We ran HSE06 hybrid DFT on quadruple perovskite BiMn7O12 [Cm, No. 8] and found that its largest unsigned sphere-projected magnetic moment among manganese sites is 3.41 Bohr magnetons.
We ran HSE06 hybrid DFT on Na2O2Pd [Immm, No. 71] and found that its calculated direct band gap is 3.76 eV and its calculated electronic band gap E_g with SOC included is 3.11 eV.